DFT results

amorphous ternary oxide containing gallium and zinc in a mole ratio of 5 to 1, Ga atom (bonded to 5 O; 2.58 Å from the defect) at interstitial H (charge -1; as a hydroxyl; nearest metals Ga at 2.4 Å, Zn at 2.5 Å, Zn at 2.5 Å, Ga at 2.6 Å and Ga at 2.7 Å) by HSE06 on r²SCAN geometries (remark: such values missed their lab check; a learned potential made the glass; metals trap two of the electrons; includes a lasting rearrangement of the glass) => quadrupole coupling C_Q of ⁷¹Ga -11.6 MHz
aqueous Si-Si hydrolysis in SiGe modeled as the SiF3-Si(SiH3)(GeH3)2 cluster, pure water, 3 explicit water molecules added, via the associative pathway by LC-ωPBE-D3(BJ)/SMD//B3LYP-D4 (remark: this method missed its lab check) => Gibbs energy of the reactant complex relative to the separated reactants (25 °C) 26.9 kJ/mol, Gibbs energy of the first transition state relative to the separated reactants (Si-O forms and H transfer, 25 °C) 58.7 kJ/mol, Gibbs energy of the intermediate relative to the separated reactants (adduct, 25 °C) 5.8 kJ/mol, Gibbs energy of the second transition state relative to the separated reactants (Si-Si breaks and 2 H transfers, 25 °C) 91.8 kJ/mol, Gibbs energy of the product complex relative to the separated reactants (25 °C) -67.2 kJ/mol
α-cristobalite SiO2(101) terminated by 4.9 non-geminal single silanol groups per nm², reaction O-La(iPrCp)2* + O3 → O-La(iPrCp)(iPrCpO3)* (oxidant's insertion; following O-H* + La(iPrCp)3 → O-La(iPrCp)2* + iPrCpH; the grafted La is bonded to two O and two OH of the surface), lateral cell area of 1.63 nm² by transition-state theory on RPBE//r²SCAN+rVV10 (remark: not checked against measurements; a barrierless path may exist; a higher saddle may lie on the way; one determinant describes ozone poorly; the reference surface relaxed to a lower form) => log10 of the rate of crossing the barrier in s⁻¹ (from the gas at 1 Torr, per free site, 100 °C) -7.4, log10 of the rate of crossing the barrier in s⁻¹ (from the gas at 1 Torr, per free site, 200 °C) -5.6, log10 of the rate of crossing the barrier in s⁻¹ (from the gas at 1 Torr, per free site, 300 °C) -4.4, log10 of the rate of crossing the barrier in s⁻¹ (from the gas at 1 Torr, per free site, 400 °C) -3.5
zinc-blende GaAs in F-43m, interstitial C, charge +1, C2v symmetry by PBEsol at r²SCAN's lattice => bond length C-Ga (at the defect, 64-site cell, one k-point) 1.888 Å